First-principles data

formula & symmetry & case & method & result \\
\hline
trigonal TiSn4S4Se6 & P3m1 & under biaxial strain of +2.25% in the (0001) plane & optB88-vdW & E_strain 8.816 meV per atom; average in-plane stress (tensile positive) 2.494 GPa \\
monoclinic GaAlLi2I8 & C2 & -1.5% strain applied along the [001] axis & r²SCAN & E_strain 0.171 meV per atom; uniaxial stress (tension positive) -0.088 GPa \\